DFT results

Crystal & System & Method & Remark & Fermi level, counted upwards from the conduction band minimum, at which the ion takes two electrons and parts into a neutral O vacancy and a distant ion (charge +1) [eV] \\
\hline
Cl on O's site in amorphous In-Ga oxide (In:Ga = 3:1) & at an O site originally bonded to In at 2.15 Å, In at 2.16 Å, In at 2.17 Å, In at 2.21 Å & HSE06 (relaxed in HSE06) & a learned potential made the glass; not checked against measurements; one site in one model; includes a lasting rearrangement of the glass & 1.10 \\
one F atom replacing one O atom in amorphous In-Ga-Zn oxide (In:Ga:Zn atomic ratio 1:1:2) & site: O, original bonds: O–Zn 1.92 Å, O–Zn 1.95 Å, O–In 2.11 Å & HISS & a learned potential made the glass; not checked against measurements; one site in one model & -0.17 \\
Cl on O's site in amorphous InGaZnO4 (cooled at 3 K/ps) & mean over sites & HSE06 (relaxed in HSE06) & a learned potential made the glass; not checked against measurements; some of the neutral vacancies are shallow in r2SCAN, and may ionise in a larger cell & 0.46 \\
F on O's site in amorphous In-Zn oxide (In:Zn = 1:3) & at an O site originally bonded to Zn at 1.98 Å, Zn at 2.03 Å, Zn at 2.04 Å, In at 2.06 Å & DD-PBE0 & a learned potential made the glass; not checked against measurements; one site in one model & 0.58 \\